Q: What does r2SCAN+U+rVV10 give for KAgNiCl6 [#149]?
A: The net magnetization is 0.00 Bohr magnetons per atom.

Task: estimate the DFT (r2SCAN) result for Ti5Sb3 [#193].
Answer: net magnetization 0.21 Bohr magnetons per atom

Task: estimate the DFT (r2SCAN) result for Nb4MnRu3 [P4/mmm].
Answer: net magnetization 0.00 Bohr magnetons per atom

Q: What does DFT (r2SCAN) give for Sc6Ag2CO [#225]?
A: The net magnetization is 0.24 Bohr magnetons per atom.

Q: What does r2SCAN+rVV10 give for Ag2ReBr6 [#148]?
A: The net magnetization is 0.00 Bohr magnetons per atom.

Task: estimate the DFT (r2SCAN) result for Cu4O(PO4)2 [#2].
Answer: net magnetization 0.00 Bohr magnetons per atom

Task: estimate the r2SCAN+U+rVV10 result for CuUI6 [#5].
Answer: net magnetization 0.00 Bohr magnetons per atom

Task: estimate the DFT (r2SCAN) result for Rb2NpO4(O2) [#71].
Answer: net magnetization 0.00 Bohr magnetons per atom

Q: What does DFT (r2SCAN) give for FeRuIrSi [#216]?
A: The net magnetization is 1.14 Bohr magnetons per atom.

Task: estimate the DFT (r2SCAN) result for Ti9In3O2 [C2].
Answer: net magnetization 0.00 Bohr magnetons per atom

Task: estimate the r2SCAN+U result for Sr4NiRe2O12 [R-3m].
Answer: net magnetization 0.11 Bohr magnetons per atom

Task: estimate the r2SCAN+U result for Ag2CuBrCl3 [R-3m].
Answer: net magnetization 0.14 Bohr magnetons per atom

Q: What does DFT (r2SCAN) give for AmAsO4 (americium(III) arsenate) [#88]?
A: The net magnetization is 0.00 Bohr magnetons per atom.

Q: What does DFT (r2SCAN) give for Ti2VAuC [#123]?
A: The net magnetization is 0.00 Bohr magnetons per atom.

Q: What does DFT (r2SCAN) give for Ba2Ag(PO4)2 [#12]?
A: The net magnetization is 0.00 Bohr magnetons per atom.

Q: What does DFT (r2SCAN) give for Y5Ir2O12 [#12]?
A: The net magnetization is 0.00 Bohr magnetons per atom.

Task: estimate the DFT (r2SCAN) result for Sc6CrGa2 [#189].
Answer: net magnetization 0.13 Bohr magnetons per atom

Task: estimate the r2SCAN+rVV10 result for Li2TlNp3Se6 [#12].
Answer: net magnetization 0.00 Bohr magnetons per atom

Task: estimate the DFT (r2SCAN) result for MgMnRh2 [#225].
Answer: net magnetization 0.00 Bohr magnetons per atom

Q: What does DFT (r2SCAN) give for TiFe4Rh [#216]?
A: The net magnetization is 1.71 Bohr magnetons per atom.

Q: What does DFT (r2SCAN) give for PaU2PuAs4 [#10]?
A: The net magnetization is 0.15 Bohr magnetons per atom.

Q: What does DFT (r2SCAN) give for Na3Ca2PuO6 [#12]?
A: The net magnetization is 0.00 Bohr magnetons per atom.

Task: estimate the DFT (r2SCAN) result for YbRe2 [#194].
Answer: net magnetization 0.00 Bohr magnetons per atom

Task: estimate the r2SCAN+U+rVV10 result for Cs2MnI6 [#225].
Answer: net magnetization 0.34 Bohr magnetons per atom